First-principles data

Within r²SCAN, an O atom (bonded to 2 In and 2 Zn; 2.76 Å from the defect) at interstitial H (charge -1; as a hydroxyl; nearest metals In at 2.6 Å, Zn at 2.6 Å, In at 2.6 Å, In at 2.6 Å and Zn at 2.7 Å) in amorphous In-Ga-Zn-O (In:Ga:Zn = 2:1:1) (remark: not checked against measurements; a learned potential made the glass; it may ionize in a larger cell; metals trap two of the electrons, and in HSE06 such forms are almost never as stable as charge +1; without the cell's charged background, about 0.2 eV higher per unit of positive charge; with the core hole its sign may differ) is found to have an initial-state oxygen 1s core-electron binding energy minus its mean value in the film without defects of 0.55 eV and an O 1s binding energy shift in the initial-state approximation, relative to the same atom without the defect of -0.12 eV.

Within ωB97M-V without VV10//ωB97X-D3(BJ), gaseous BH(OMe) (name: hydrido(methoxo)boron) (remark: not checked against measurements) is found to have an α_iso (static, electronic) of 5.66 Å^3.

initially bare amorphous InGaZnO4, after adsorbing 1.7 HBr per nm² (1.16 nm² cell) was studied in r2SCAN+rVV10 (remark: a rebuilt layer, which a real surface needn't reach; one patch of a glass that a learned potential made), where its q_Br from Bader charge analysis, averaged over added Br with 2 Zn in the first coordination shell equals -0.56 e and its mean Br-Zn bond length for added Br bonded to 2 Zn equals 2.479 Å.

An In atom (bonded to 5 O at 2.10 to 2.16 Å) in amorphous In-Ga-Zn oxide (In:Ga:Zn = 4:2:3) (defect-free, quenched sample 6) was studied in r²SCAN (remark: such values missed their lab check, which had only other elements; a learned potential made the glass; the sign means little, as η is near 1), where its ¹¹⁵In NMR quadrupolar coupling parameter C_Q equals -115 MHz and its electric field gradient asymmetry parameter equals 0.94.

A surface Ir atom (bonded to 9 Ir, and to I of the adsorbate; 1.2 Å below the adsorbate-free surface's top heavy atom) beside intact adsorbed HI on Ir(111)-(2×2) with 0.25 ML of O in fcc sites (adsorption density 0.98 nm⁻²) was studied in r2SCAN+rVV10 (remark: at best metastable, as a reacted form is lower), where its min. Ir-Ir bond distance equals 2.73 Å, its upper end of the Ir–Ir bond-length range equals 2.74 Å and its length of the Ir-I bond to the adsorbed species equals 2.68 Å.

Within rev-vdW-DF2, the Ru(0001) surface reaction CpH_ads → Cp_ads + H_ads (remark: not checked against measurements) is found to have an energy of reaction with all species adsorbed separately of -0.69 eV.

An O atom (bonded to 2 Ga and 2 Zn; 3.24 Å from the defect) at an O vacancy holding one H (charge -1; as H on metal; the missing O was bonded to 2 Ga and 1 Zn; nearest metals Ga at 1.9 Å, Zn at 1.9 Å, Ga at 2.4 Å, Zn at 3.2 Å and Ga at 3.3 Å) in amorphous gallium zinc oxide with an atomic Ga:Zn ratio of 1:1 was studied in HSE06 on r2SCAN geometries (remark: such values missed their lab check; a learned potential made the glass; metals trap two of the electrons, and in HSE06 such forms are almost never as stable as charge +1), where its oxygen-17 quadrupolar coupling C_Q equals 2.51 MHz.

Within optB88-vdW//rev-vdW-DF2, the H-transfer step from adsorbed HCN to the Cu(111) surface, HCN* → CN* + H* (remark: the same calculation in rev-vdW-DF2 missed its lab check) is found to have an energy barrier for the surface reaction from the adsorbed initial state of 1.03 eV and an ETS relative to the gas-phase reactant of 0.66 eV.

The reaction Cl* + H* → HCl(g) (recombinative desorption) at the two atoms of one dimer (Ge-Cl and Ge-H) on otherwise H-covered Si(001) with a (2×1) reconstruction (2.36 nm² simulation cell) was studied in r2SCAN+rVV10 (remark: this method missed its lab check on barriers; no saddle was found), where its forward reaction barrier, Ea,fwd equals 2.21 eV.

the reaction CH3CCH2* + O* → CH3CCH* + OH* on the W(110) surface was studied in RPBE//rev-vdW-DF2 (remark: not checked against measurements), where its energy of reaction with all species adsorbed separately equals -0.14 eV.

An In atom (bonded to 6 O; 3.66 Å from the defect) at an O vacancy (charge +2; the missing O was bonded to 2 In and 1 Zn; nearest metals In at 2.3 Å, In at 2.6 Å, Zn at 2.8 Å, Ga at 2.9 Å and Ga at 3.4 Å) in amorphous In-Ga-Zn-O (In:Ga:Zn = 3:2:1) was studied in LAK on r2SCAN geometries (remark: such values missed their lab check, which had only other elements; a learned potential made the glass), where its ¹¹⁵In NMR quadrupolar coupling parameter C_Q equals -147 MHz.

A pair made of a Sn-on-Hf substitution and an interstitial N atom in monoclinic HfO2 (charge 0, at a 3-fold site of O, C1 symmetry, local vibrational mode: the only one, mainly a stretch of O-N) was studied in r²SCAN, where its mode kinetic energy fraction on the defect N equals 0.50 and its mode kinetic energy fraction on O at 1.33 Å from the defect's N equals 0.50.